{"formula": "Pd2Si", "sg": "P-62m", "case": "Fe2P-type structure, in tension along [0001], other stresses relaxed", "xc": "r2SCAN", "remark": "past the first instability in r2SCAN", "d_min(Pd–Si) at peak stress (neighbor pairs of the unstrained lattice) [angstrom]": 2.23, "longest Pd-Si distance at maximum stress among pairs that are neighbours in the undeformed lattice [angstrom]": 3.09, "min. Pd-Pd distance at max. stress (neighbors defined at zero strain) [angstrom]": 3.23, "length of the longest original Pd–Pd bond at the stress maximum [angstrom]": 3.24}